Simulation summary

Al$_{3}$AsTe$_{3}$ [Cm, no. 8] was studied in r2SCAN and r2SCAN+rVV10, where its electronic dielectric constant equals 7.77, its ε$_{ion}$ equals 2.25, its optical refractive index equals 2.79, its birefringence δ equals 0.053, its reflectance in the transparent region below the gap equals 0.223 and its electronic polarizability α$_{e}$ equals 33.2 Å³ per formula unit.
KHS$_{2}$O$_{7}$ [P2$_{1}$/c, no. 14] was studied in hybrid DFT (HSE06), where its electronic dielectric constant equals 2.18, its optical refractive index equals 1.48, its birefringence δ equals 0.047, its reflectance in the transparent region below the gap equals 0.037 and its electronic polarizability α$_{e}$ equals 10.2 Å³ per formula unit.
Within hybrid DFT (HSE06), NaPO$_{3}$ [P$\bar{1}$, no. 2] is found to have an electronic dielectric constant of 2.25, an optical refractive index of 1.50, a birefringence δ of 0.030, a reflectance in the transparent region below the gap of 0.040 and an electronic polarizability α$_{e}$ of 4.43 Å³ per formula unit. Measurements on NaPO3 (amorphous) find a refractive index of 1.482 (at 589 nm, Graham's salt glass).
BiVO$_{5}$P [P$\bar{1}$, no. 2] was studied in r2SCAN+U and HSE06, where its electronic dielectric constant equals 3.98, its ε$_{ion}$ equals 7.90, its optical refractive index equals 2.00, its birefringence δ equals 0.088, its reflectance in the transparent region below the gap equals 0.111 and its electronic polarizability α$_{e}$ equals 12.3 Å³ per formula unit.